crystal	theory	remark	shortest Al-W distance (adsorbate Al, surface W) [Å]	shortest Br-W distance (adsorbate Br, surface W) [Å]	longest intra-adsorbate Al-Br bond length [Å]
AlBr3 adsorbed on the W(110) surface	rev-vdW-DF2	a pose with a barely broken bond is lower; some starts fell apart, so it may be short-lived	2.67	2.85	2.43